With GGA-PBEsol, we obtain for Ta at the Σ5 (210)[001] symmetric tilt grain boundary of Cu (fcc) (1.17 solute atoms per nm²) (remark: the same calculation in r2SCAN missed its lab check) a most negative segregation energy among the sites, from the most stable site in bulk Cu (negative = attractive) of -0.57 eV.